We ran MACE-MPA-0 (machine-learned potential) on monoclinic ordered GaP0.8Sb0.2 (Cm, No. 8) and found that its ΔH_f is -0.35 eV/atom. We ran RPA@r2SCAN on tetragonal Si3Ni2 (I4/mmm, No. 139) and found that its ΔH_f is -0.01 eV/atom. We ran PBEsol on trigonal CsNbTeO6 (P312, No. 149) and found that its ΔH_f is -1.88 eV/atom. We ran PET-OMAD-S (machine-learned potential) on rhombohedral ZrSi3Ge4 (R3m, No. 160) and found that its ΔH_f is 0.13 eV/atom. When trigonal Hf2Sn2PtS10 (P-3m1, No. 164) is calculated with TM (remark: doubtful: it includes the strain energy of another functional's geometry), the ΔH_f is -0.98 eV/atom. When triclinic AgTeS (P1, No. 1) is calculated with PBEsol, the ΔH_f is 0.05 eV/atom. When trigonal TiHfSSe3 (P3m1, No. 156) is calculated with r2SCAN (remark: doubtful: it includes the strain energy of another functional's geometry), the ΔH_f is -1.49 eV/atom. When tetragonal Mo4C (I4_1/amd, No. 141) is calculated with HSE06 (remark: doubtful: it includes the strain energy of another functional's geometry), the ΔH_f is 0.31 eV/atom. We ran PET-MAD-S 1.6 (machine-learned potential) on cubic ScTiMo4 (F-43m, No. 216) and found that its ΔH_f is -0.04 eV/atom. We ran PBEsol on monoclinic BaAg2SiTe3Se (Cm, No. 8) and found that its ΔH_f is -0.55 eV/atom. When pyrochlore La2Hf2O7 (Fd-3m, No. 227) is calculated with r2SCAN+D3(BJ), the ΔH_f is -3.88 eV/atom. When orthorhombic FeAlGa (Fdd2, No. 43) is calculated with r2SCAN+rVV10, the ΔH_f is -0.09 eV/atom. We ran r2SCAN+SOC on tetragonal ZrPt8 (I4/mmm, No. 139) and found that its ΔH_f is -0.51 eV/atom. When trigonal Ta3MoSi2C2 (P3m1, No. 156) is calculated with r2SCAN+SOC, the ΔH_f is -0.48 eV/atom. We ran PBEsol on CaScTaPt2 (I-4m2) and found that its ΔH_f is -0.70 eV/atom. We ran PBEsol on tetragonal Ag2ScInS4 (I-4, No. 82) and found that its ΔH_f is -0.77 eV/atom.